crystal & space group & case & method & result \\
\hline
cubic NaH(110) surface & Fm$\bar{3}$m, no. 225 & 6.8 Å thick layer & LDA & ionization potential 4.17 eV \\
D019 Ir$_{3}$W(0001) surface & - & 6.6 Å thick layer & rev-vdW-DF2 & calculated band gap 0.00 eV \\